Simulation summary

NbTaK2O6 in R3m, rhombohedral (+4.5% biaxial strain in the (0001) plane) was studied in PBE (remark: doubtful), where its directionally averaged hole effective mass (harmonic mean) equals 1.766 mₑ.